formula	symmetry	theory	result
Ni5Zn4Ga	P4/mmm	r2SCAN meta-GGA	imaginary part of the interband dielectric function at 3 eV 6.5; imaginary part of the interband dielectric function at 5 eV 8.0
TiNiCu2	F-43m	r2SCAN meta-GGA	imaginary part of the interband dielectric function at 0.5 eV 98; imaginary part of the interband dielectric function at 0.75 eV 36; imaginary part of the interband dielectric function at 1 eV 15; imaginary part of the interband dielectric function at 1.25 eV 11; imaginary part of the interband dielectric function at 1.5 eV 15; imaginary part of the interband dielectric function at 2 eV 26
YFe2Al2C	P4/mmm	r2SCAN meta-GGA	imaginary part of the interband dielectric function at 0.5 eV 51; imaginary part of the interband dielectric function at 0.75 eV 39; imaginary part of the interband dielectric function at 1 eV 31; imaginary part of the interband dielectric function at 1.25 eV 24; imaginary part of the interband dielectric function at 1.5 eV 19; imaginary part of the interband dielectric function at 2 eV 13
MgPt5As	P4/mmm	r2SCAN meta-GGA	imaginary part of the interband dielectric function at 3 eV 14; imaginary part of the interband dielectric function at 5 eV 6.5